DFT results

| Formula | Space group | Case | Functional | ⟨d(N–W)⟩ over 3 W neighbors of the defect N [Å] | net integrated spin magnetization [μ_B] |
|---|---|---|---|---|---|
| 2H-WS₂ | No. 194 | S-site N, 2H phase, experimental lattice constants, charge state -1, C_3v symmetry | r²SCAN | 2.023 | 0 |